DFT results

hybrid DFT (HSE06) run on orthorhombic Ca₃InN₃ (space group Cmcm), (001) facet, 7.5-Å-thick slab finished: average nearest-neighbour interatomic distance = 2.197 Å, extent of the slab's atomic coordinates along the surface normal = 5.448 Å, min. internuclear distance = 2.085 Å
DFT (r2SCAN) run on ZrPdAg (space group P63/mmc), (11-20) surface, 9.4 Å film finished: average nearest-neighbour interatomic distance = 2.697 Å, extent of the slab's atomic coordinates along the surface normal = 7.128 Å, min. internuclear distance = 2.653 Å